According to G0W0 from r2SCAN, orthorhombic Ga3AlN4 (Pmn2_1, no. 31) has a theoretical direct–fundamental quasiparticle gap difference (G₀W₀, electron–hole interaction neglected) of 0.00 eV.
According to G0W0 from r2SCAN, ThNI (Pnma) has a theoretical direct–fundamental quasiparticle gap difference (G₀W₀, electron–hole interaction neglected) of 0.32 eV.
At the G0W0 from r2SCAN level, argutite (germanium dioxide) shows a theoretical direct–fundamental quasiparticle gap difference (G₀W₀, electron–hole interaction neglected) of 0.00 eV.
According to G0W0 from r2SCAN, orthorhombic BeB2O4 (Pna2_1, no. 33) has a theoretical direct–fundamental quasiparticle gap difference (G₀W₀, electron–hole interaction neglected) of 0.09 eV.
According to G0W0 from r2SCAN, orthorhombic CsIBr2 (cesium dibromoiodide) (Pnma, no. 62) has a theoretical direct–fundamental quasiparticle gap difference (G₀W₀, electron–hole interaction neglected) of 0.01 eV.
At the G0W0 from r2SCAN level, orthorhombic MgB4O7 (magnesium tetraborate) (Iba2, no. 45) shows a theoretical direct–fundamental quasiparticle gap difference (G₀W₀, electron–hole interaction neglected) of 0.00 eV.
At the G0W0 from r2SCAN level, monoclinic LiBC2O6 (C2, no. 5) shows a theoretical direct–fundamental quasiparticle gap difference (G₀W₀, electron–hole interaction neglected) of 0.48 eV.
According to G0W0 from r2SCAN, K2SnO3 (Pnma) has a theoretical direct–fundamental quasiparticle gap difference (G₀W₀, electron–hole interaction neglected) of 0.00 eV.
According to G0W0 from r2SCAN, rhombohedral Sr3V2O8 (strontium orthovanadate) (R-3m, no. 166) has a theoretical direct–fundamental quasiparticle gap difference (G₀W₀, electron–hole interaction neglected) of 0.18 eV.
At the G0W0 from r2SCAN level, trigonal Sr3Al3TaSi2O14 (P321, no. 150) shows a theoretical direct–fundamental quasiparticle gap difference (G₀W₀, electron–hole interaction neglected) of 0.05 eV.
At the G0W0 from r2SCAN level, rhombohedral Ba2PdThO6 (R-3, no. 148) shows a theoretical direct–fundamental quasiparticle gap difference (G₀W₀, electron–hole interaction neglected) of 0.03 eV.
According to G0W0 from r2SCAN, SiO2 (I-42d) has a theoretical direct–fundamental quasiparticle gap difference (G₀W₀, electron–hole interaction neglected) of 0.00 eV.
According to G0W0 from r2SCAN, Ag2GeS3 (Cmc21) has a theoretical direct–fundamental quasiparticle gap difference (G₀W₀, electron–hole interaction neglected) of 0.12 eV.
According to G0W0 from r2SCAN, rhombohedral CsMg(BF4)3 (R-3c, no. 167) has a theoretical direct–fundamental quasiparticle gap difference (G₀W₀, electron–hole interaction neglected) of 0.00 eV.
According to G0W0 from r2SCAN, orthorhombic CsMgAlF6 (Imma, no. 74) has a theoretical direct–fundamental quasiparticle gap difference (G₀W₀, electron–hole interaction neglected) of 0.17 eV.
At the G0W0 from r2SCAN level, orthorhombic TlBaF5 (Pbcm, no. 57) shows a theoretical direct–fundamental quasiparticle gap difference (G₀W₀, electron–hole interaction neglected) of 0.06 eV.
According to G0W0 from r2SCAN, orthorhombic NaScGeS4 (Pnma, no. 62) has a theoretical direct–fundamental quasiparticle gap difference (G₀W₀, electron–hole interaction neglected) of 0.00 eV.
According to G0W0 from r2SCAN, CaBe(CO3)2 (C2221) has a theoretical direct–fundamental quasiparticle gap difference (G₀W₀, electron–hole interaction neglected) of 0.14 eV.
At the G0W0 from r2SCAN level, tetragonal KLiMgTe2 (I-4m2, no. 119) shows a theoretical direct–fundamental quasiparticle gap difference (G₀W₀, electron–hole interaction neglected) of 0.17 eV.
According to G0W0 from r2SCAN, triclinic C26H22O2N6S16 (P-1, no. 2) has a theoretical direct–fundamental quasiparticle gap difference (G₀W₀, electron–hole interaction neglected) of 0.35 eV.
According to G0W0 from r2SCAN, Ag2GaAlS4 (I-4) has a theoretical direct–fundamental quasiparticle gap difference (G₀W₀, electron–hole interaction neglected) of 0.00 eV.
According to G0W0 from r2SCAN, Nd2NI3 (P-1) (remark: 4f levels left out) has a theoretical direct–fundamental quasiparticle gap difference (G₀W₀, electron–hole interaction neglected) of 0.03 eV.
At the G0W0 from r2SCAN level, tetragonal LiMg2AlTe4 (I-42m, no. 121) shows a theoretical direct–fundamental quasiparticle gap difference (G₀W₀, electron–hole interaction neglected) of 0.00 eV.